tetragonal YSi2(001)/tetragonal HfO2(100) interface, lattice match 2 by r²SCAN+rVV10 (remark: this method failed a lab check: work of separation) → interfacial work of separation 1.08 J m⁻²